DFT results

* isolated slab of 6 cation layers cleaved from bulk rutile GeO$_{2}$ (P42/mnm) along the (110) plane, 2×1 cell, bare, 2 Al and 1 V_O per 36 Å² cell with Al substituted for Ge, dopants in the outermost cation layer: r²SCAN+rVV10 (remark: not checked against measurements) average effective coordination number (ECN) of aluminum atoms 4.95, average bond length around aluminum 1.880 angstrom, average Bader charge on the aluminum atoms 2.51 e, minimum Al–Al separation 3.37 angstrom, distance from the O vacancy to the nearest Al atom 2.03 angstrom, average change in bond vectors far from the dopants 0.00 angstrom
* free-standing (001) slab of antipolar orthorhombic (Pbca) HfO$_{2}$ with 6 cation layers, indexed on a 10.0 × 5.2 × 5.0 Å cell, bare, doped with 1 Al for Hf and 1 interstitial H per 52 Å² cell, dopants in the middle layers: r²SCAN+rVV10 (remark: not checked against measurements) average effective coordination number (ECN) of aluminum atoms 5.1, average bond length around aluminum 1.915 angstrom, average Bader charge on the aluminum atoms 2.52 e, shortest interatomic distance between Al and H 2.15 angstrom, average change in bond vectors far from the dopants 0.03 angstrom